Simulation summary

- wurtzite ZnO [P63mc], Ag on Zn's site next to a vacancy of Zn, in its lowest form at each charge: DD-r²SCAN (remark: not checked against measurements) lowest diagonal component of the elastic dipole tensor in its principal axes, for charge state -2 and a Fermi level at the valence band edge (positive if it swells the crystal) 1.3 eV, intermediate principal component of the defect elastic dipole in charge state -2, Fermi energy at the valence-band maximum, positive for a defect that expands the host 5.9 eV, maximum eigenvalue of the elastic dipole tensor Pij for q = -2 and EF = E_VBM (positive = expansive) 8.5 eV
- α-cristobalite SiO2(101) with 4.9 single silanols per nm², band of the O-H stretch of OH bonded to Hf and Si (one mode per cell) at the reacting site after the step O-HfBr3* + H2O → O-HfBr2(OH)* + HBr (earlier: HfBr4 binds at O-H and loses Br as HBr), 1.6 nm² cell: rev-vdW-DF2 (remark: such values missed their lab check in r2SCAN+rVV10; the product may have lower forms) harmonic vibrational frequency 3628 cm⁻¹
- clean (001) face of HfO2 in the monoclinic phase, surface Hf atom (bonded to 4 O, and to O of the adsorbate; 0.9 Å below the adsorbate-free surface's top heavy atom) beside intact adsorbed iPrOH, coverage 0.95 per nm²: PBEsol ΔSCF on r²SCAN+rVV10 geometries (remark: its lab check passed, but had no case like this; the surface is metastable, as it has a lower form; at best metastable, as a reacted form is lower; a bond of the surface opens; less sure for a transition metal in a compound) ΔBE(Hf 4f7/2) vs. the substrate peak 0.27 eV
- amorphous ternary oxide containing indium and gallium in a mole ratio of 2 to 1, Ga atom (bonded to 5 O; 3.49 Å from the defect) at interstitial H (charge -1; as a hydroxyl; nearest metals In at 2.6 Å, In at 2.8 Å, In at 2.8 Å, In at 2.8 Å and Ga at 2.8 Å): LAK on r²SCAN geometries (remark: such values missed their lab check; a learned potential made the glass; metals trap two of the electrons, and in HSE06 such forms are almost never as stable as charge +1; includes a lasting rearrangement of the glass) C_Q (e²qQ/h) of ⁷¹Ga -22.5 MHz